Computed values

r2SCAN+D3(BJ) predicts that As4Se3 (space group R-3m) has a mass per unit volume of 5.610 g/cc, a nearest-neighbor distance averaged over all atoms of 2.609 Å, an a of 3.754 Å, a unit cell dimension c of 78.08 Å and a d$_{avg}$ (As site to first-shell neighbours) of 2.638 Å.
r²SCAN gives NiSn (space group P6$_{3}$/mmc, #194) (remark: without LO-TO splitting) a highest optical phonon frequency at Γ of 258 cm⁻¹.
DD-RSH-CAM predicts that AlBN$_{2}$ (space group Pmn2$_{1}$, #31) (biaxial ε$_{∥}$ = +2%, (100) plane) has a computed band gap of 6.12 eV.
r2SCAN+D3(BJ) gives BaS$_{2}$O$_{6}$ (space group R3, #146) (remark: doubtful) an average volume per atom of 19.4 Å3/atom.
vdW-DF3-opt1 predicts that HfSeH$_{2}$ (space group R$\bar{3}$m, #166) (biaxial ε$_{∥}$ = -3%, (0001) plane) has a computed band gap of 0.35 eV.
r²SCAN predicts that CrRe$_{3}$Fe$_{2}$Al$_{2}$ (space group Fmmm, #69) has an average DOS within approximately ±0.4 eV of the Fermi level of 0.740 states/eV per atom, a Voigt–Reuss–Hill shear modulus of 133.2 GPa, an aggregate Young's modulus Y (VRH) of 343.8 GPa, a Γ-point frequency of the computational cell's topmost phonon branch of 429.3 cm⁻¹, a Poisson's ratio (Voigt–Reuss–Hill average) of 0.290 and an aggregate compressional wave velocity V$_{P}$ of 6.015 km s⁻¹.
PET-OMAD-S (machine-learned potential) predicts that MgPb$_{3}$SnSe$_{5}$ (space group R3m, #160) has a Voigt–Reuss–Hill shear modulus of 24.76 GPa, an aggregate Young's modulus Y (VRH) of 63.92 GPa, an elastic constant C$_{11}$ of 78.79 GPa, an elastic constant C$_{12}$ of 31.12 GPa, an elastic constant C$_{13}$ of 40.96 GPa and an elastic constant C$_{33}$ of 75.34 GPa.
PBEsol gives Mo$_{6}$RhCu (space group Pm$\bar{3}$, #200) a lowest optical phonon frequency at Γ (imaginary shown as negative) of 81.77 cm⁻¹.
optPBE-vdW gives AlVO4 (space group P2/c) (at 3 GPa) an average volume per atom of 9.3 Å3/atom.
PBEsol+D3(BJ) predicts that MgIn$_{4}$As$_{4}$Se (space group R3m, #160) has an average volume per atom of 27.5 Å3/atom.
sX-LDA gives ordered Mg$_{0.5}$Cd$_{0.25}$Zn$_{0.25}$O (space group P$\bar{4}$m2, #115) (biaxially strained by +3% in the (001) plane, cell otherwise fixed) a computed lowest direct bandgap of 2.608 eV.
MACE-MPA-0 (machine-learned potential) predicts that CrIr$_{2}$ (space group C2/m, #12) has a Voigt–Reuss–Hill shear modulus of 181.4 GPa, an aggregate Young's modulus Y (VRH) of 454.4 GPa, a Γ-point frequency of the computational cell's topmost phonon branch of 221.0 cm⁻¹, a Poisson's ratio (Voigt–Reuss–Hill average) of 0.252, an aggregate compressional wave velocity V$_{P}$ of 5.568 km s⁻¹ and a transverse sound velocity v$_{t}$ of the polycrystalline aggregate of 3.205 km s⁻¹.